Mg2Ge2As3P [C2] by DFT (r2SCAN) (remark: signs depend on the cell's orientation) => piezoelectric coefficient d34 1.3 pC/N, piezoelectric coefficient d36 0.7 pC/N
monoclinic Nb3O5 [Cc] by PBEsol+U (remark: signs depend on the cell's orientation) => piezoelectric coefficient d31 -0.1 pC/N, piezoelectric coefficient d32 1.8 pC/N, piezoelectric coefficient d33 0.1 pC/N, piezoelectric coefficient d35 4.8 pC/N
MoO(PO4) [Cc] by r2SCAN+U and HSE06 (remark: signs depend on the cell's orientation) => piezoelectric coefficient d31 1.9 pC/N, piezoelectric coefficient d32 -4.5 pC/N, piezoelectric coefficient d33 11.5 pC/N, piezoelectric coefficient d35 17.7 pC/N
orthorhombic MnGeN2 (manganese germanium nitride) [Pna21] by r2SCAN and HSE06 (remark: signs depend on the cell's orientation) => piezoelectric coefficient d15 -4.6 pC/N, piezoelectric coefficient d24 -2.2 pC/N, piezoelectric coefficient d31 -1.5 pC/N, piezoelectric coefficient d32 -2.6 pC/N, piezoelectric coefficient d33 3.4 pC/N
tetragonal Cu2HgI4 (copper tetraiodomercurate) [P-42m] by r2SCAN+rVV10 and r2SCAN (remark: signs depend on the cell's orientation) => piezoelectric coefficient d14 -25.3 pC/N, piezoelectric coefficient d36 -17.7 pC/N
triclinic Sr3YCr2O8 [P1] by r2SCAN+U and HSE06 (remark: signs depend on the cell's orientation) => piezoelectric coefficient d11 -2.9 pC/N, piezoelectric coefficient d12 0.4 pC/N, piezoelectric coefficient d13 0.1 pC/N, piezoelectric coefficient d14 0.2 pC/N, piezoelectric coefficient d15 3.8 pC/N, piezoelectric coefficient d16 -0.3 pC/N
trigonal CaInVF6 [P312] by r2SCAN+U and HSE06 (remark: signs depend on the cell's orientation) => piezoelectric coefficient d14 24.2 pC/N, piezoelectric coefficient d22 -30.9 pC/N
cubic ordered Mg0.25Cd0.75Te [P-43m] by r2SCAN+rVV10 and r2SCAN (remark: signs depend on the cell's orientation) => piezoelectric coefficient d14 5.7 pC/N
monoclinic SiPN3 [P21] by DFT (r2SCAN) (remark: signs depend on the cell's orientation) => piezoelectric coefficient d14 -0.9 pC/N, piezoelectric coefficient d16 0.5 pC/N, piezoelectric coefficient d21 0.2 pC/N, piezoelectric coefficient d22 0.0 pC/N, piezoelectric coefficient d23 -1.1 pC/N, piezoelectric coefficient d25 0.1 pC/N
monoclinic Al9Si2O16(BO3) [Cm] by DFT (r2SCAN) (remark: signs depend on the cell's orientation) => piezoelectric coefficient d11 -3.0 pC/N, piezoelectric coefficient d12 1.5 pC/N, piezoelectric coefficient d13 -0.2 pC/N, piezoelectric coefficient d15 -3.6 pC/N, piezoelectric coefficient d24 -0.5 pC/N, piezoelectric coefficient d26 -0.2 pC/N
monoclinic Cu2ZnSiTe2S2 [C2] by DFT (r2SCAN) (remark: signs depend on the cell's orientation) => piezoelectric coefficient d34 0.0 pC/N, piezoelectric coefficient d36 0.0 pC/N
YBiV2O8 [I-4m2] by DFT (r2SCAN) (remark: signs depend on the cell's orientation) => piezoelectric coefficient d15 -3.3 pC/N, piezoelectric coefficient d31 2.8 pC/N
monoclinic Cu2B2SeS3 [C2] by DFT (r2SCAN) (remark: signs depend on the cell's orientation) => piezoelectric coefficient d34 1.1 pC/N, piezoelectric coefficient d36 0.2 pC/N
triclinic BaAg2SnSeS3 [P1] by r2SCAN+rVV10 and r2SCAN (remark: signs depend on the cell's orientation) => piezoelectric coefficient d21 -1.8 pC/N, piezoelectric coefficient d22 4.9 pC/N, piezoelectric coefficient d23 -2.0 pC/N, piezoelectric coefficient d24 2.2 pC/N, piezoelectric coefficient d25 2.3 pC/N, piezoelectric coefficient d26 -3.4 pC/N
MoO3 [R3c] by DFT (r2SCAN) (remark: signs depend on the cell's orientation) => piezoelectric coefficient d15 -326 pC/N, piezoelectric coefficient d22 -78.7 pC/N, piezoelectric coefficient d31 -2.0 pC/N, piezoelectric coefficient d33 -7.5 pC/N
hexagonal SrBe3O4 [P-62c] by DFT (r2SCAN) (remark: signs depend on the cell's orientation) => piezoelectric coefficient d11 0.4 pC/N
InAl2Sb3 [Cc] by r2SCAN+rVV10 and r2SCAN (remark: signs depend on the cell's orientation) => piezoelectric coefficient d11 0.8 pC/N, piezoelectric coefficient d12 -0.9 pC/N, piezoelectric coefficient d13 0.1 pC/N, piezoelectric coefficient d15 1.3 pC/N, piezoelectric coefficient d24 1.0 pC/N, piezoelectric coefficient d26 -1.7 pC/N
AgMgP2O7 [C2] by r2SCAN and HSE06 (remark: signs depend on the cell's orientation) => piezoelectric coefficient d14 -9.1 pC/N, piezoelectric coefficient d16 2.6 pC/N, piezoelectric coefficient d21 -0.9 pC/N, piezoelectric coefficient d22 -0.7 pC/N, piezoelectric coefficient d23 1.3 pC/N, piezoelectric coefficient d25 1.6 pC/N
MgNiP2O7 [C2] by PBEsol+U (remark: signs depend on the cell's orientation) => piezoelectric coefficient d34 2.8 pC/N, piezoelectric coefficient d36 4.2 pC/N
Y3RuO7 [Amm2] by r2SCAN and HSE06 (remark: signs depend on the cell's orientation) => piezoelectric coefficient d15 1.5 pC/N, piezoelectric coefficient d24 -1.1 pC/N, piezoelectric coefficient d31 9.9 pC/N, piezoelectric coefficient d32 3.1 pC/N, piezoelectric coefficient d33 -31.9 pC/N
ZnNi2AsO6 [P1] by r2SCAN+U and HSE06 (remark: signs depend on the cell's orientation) => piezoelectric coefficient d11 1.6 pC/N, piezoelectric coefficient d12 -0.7 pC/N, piezoelectric coefficient d13 -0.6 pC/N, piezoelectric coefficient d14 0.7 pC/N, piezoelectric coefficient d15 -23.1 pC/N, piezoelectric coefficient d16 9.7 pC/N
triclinic La5Mo4O16 [P1] by r2SCAN+U and PBEsol+U (remark: signs depend on the cell's orientation) => piezoelectric coefficient d21 -0.2 pC/N, piezoelectric coefficient d22 1.0 pC/N, piezoelectric coefficient d23 -0.7 pC/N, piezoelectric coefficient d24 -4.0 pC/N, piezoelectric coefficient d25 2.4 pC/N, piezoelectric coefficient d26 0.6 pC/N
triclinic Cu2InAlSe3S [P1] by DFT (r2SCAN) (remark: signs depend on the cell's orientation) => piezoelectric coefficient d21 0.3 pC/N, piezoelectric coefficient d22 0.1 pC/N, piezoelectric coefficient d23 -0.5 pC/N, piezoelectric coefficient d24 0.2 pC/N, piezoelectric coefficient d25 3.4 pC/N, piezoelectric coefficient d26 1.0 pC/N
orthorhombic Ti3GeO8 [C222] by DFT (r2SCAN) (remark: signs depend on the cell's orientation) => piezoelectric coefficient d14 0.3 pC/N, piezoelectric coefficient d25 5.4 pC/N, piezoelectric coefficient d36 3.2 pC/N